Task: estimate the M08-SO result for triclinic SnLi₂RbCsO₄ (P1̄).
Answer: theoretical Eg^dir 6.938 eV

Q: What does DFT-PBEsol give for cubic PtMgLiAs (F4̄3m)?
A: The E_form is -0.59 eV atom⁻¹.

Q: What does PET-OMat-S (machine-learned potential) give for orthorhombic HfTi₂CrN₄ (Cmmm) (-1% uniaxial strain along [010])?
A: The volume is 9.9 Å3/atom.

Q: What does MGGAC give for trigonal ScAgSe₂ (P3m1)?
A: The average electron effective mass is 0.87 m_0.